DFT results

## YAlGeO5 (Pbam), +4.5% biaxial strain in the (010) plane
B1WC results
calculated band gap: 5.2 eV